Calculated properties

formula  symmetry  system  functional  remark  result
hexagonal Ca2Hg3CdO6  P6_3/mcm, hexagonal  -  HSE06 hybrid DFT  -  calculated direct band gap 3.41 eV
triclinic GdHf7O15F  P1, triclinic  -  r2SCAN meta-GGA  the magnetic order is undecided  largest atomic magnetic moment 6.82 μB; spontaneous magnetization 0.28 T; energetic preference for ferromagnetism over the lowest-lying alternative ordering 0.0 meV per magnetic atom
alpha-PbO2-type GeO2  -  (0 2 1) facet  band alignment in G0W0 (on r²SCAN's bands)  about 0.6 eV less on a face of like energy  G0W0 ionization potential 10.20 eV; depth of the G0W0 conduction band minimum below the vacuum level at the most stable surface 5.48 eV
triclinic Te3SO12  P-1, triclinic  -  r²SCAN+D4  -  shear modulus of elasticity 57 GPa; Young's modulus 130 GPa
hexagonal ScNbN2  P6_3/mmc, hexagonal  -  DFT (PBEsol)  -  E_form -1.8 eV atom⁻¹
orthorhombic InClF2  Imma, orthorhombic  -  HSE06 hybrid DFT  -  calculated direct band gap 3.23 eV
orthorhombic Mg2Cu  Fddd, orthorhombic  (0 0 1) facet  r2SCAN meta-GGA  -  work function Φ 3.6 eV
trigonal Hf4Zr2TlPbB10  P3m1, trigonal  -  r2SCAN meta-GGA  -  shear modulus of elasticity 118 GPa; Young's modulus 283 GPa
monoclinic Er2Pt9Ga3  C2/c, monoclinic  (1 1 0) facet  r2SCAN meta-GGA  -  surface energy σ 1.5 J/m^2
monoclinic In8AsP7  Pm, monoclinic  -  HSE06 with spin-orbit coupling  -  decrease in the HSE06 bandgap on including SOC 0.05 eV
orthorhombic Fe3B  Pnma  (011) surface  RPBE  -  N adsorption energy (RPBE) -0.34 eV
Hf5Te2  I4/mmm  -  r²SCAN+rVV10  -  net magnetization 0.0 Bohr magnetons per atom
tetragonal VPt8  I4/mmm, tetragonal  -  r2SCAN meta-GGA  -  bulk modulus K 273 GPa
monoclinic Rb2Zn2O3  P2_1/c, monoclinic  -  HSE06 hybrid DFT  -  E_form -1.3 eV atom⁻¹
ZnV2O6  P42/mnm  -  r²SCAN+rVV10  -  E_form -2.3 eV atom⁻¹
orthorhombic Ca2BeP2  Ibam, orthorhombic  -  the study of doping limits (r²SCAN+rVV10, against HSE06's band edges)  -  E_pin(p-type) − E_VBM -0.19 eV; depth of the n-type pinning level below the bottom of the conduction band 0.24 eV
orthorhombic Y2MgPo4  Pnma, orthorhombic  -  r²SCAN+rVV10  -  net magnetization 0.0 Bohr magnetons per atom
tetragonal Ta5S2  I4/mmm, tetragonal  -  r2SCAN meta-GGA  -  net magnetization 0.0 Bohr magnetons per atom
orthorhombic RbSr3Cu11AuO16  Imm2, orthorhombic  -  HSE06 hybrid DFT  -  calculated E_g 1.4 eV
orthorhombic Ca2MnIr2  Immm, orthorhombic  -  r2SCAN meta-GGA  -  E_form -0.4 eV atom⁻¹
tetragonal Zr3Cu4Sn4  I-42m, tetragonal  (1 0 0) facet  r2SCAN meta-GGA  -  surface energy σ 1.1 J/m^2
orthorhombic CsLiB2C14  Pmma, orthorhombic  -  r2SCAN meta-GGA  -  net magnetization 0.0 Bohr magnetons per atom
hexagonal GaAl2S4  P6_3/mmc, hexagonal  no spin  r²SCAN+rVV10  -  E_form -1.1 eV atom⁻¹
orthorhombic IrSiTe  Fdd2, orthorhombic  -  DD-r²SCANH with spin-orbit coupling  -  minimum direct energy gap less the fundamental gap with the dielectric-dependent hybrid DD-r²SCANH 0.33 eV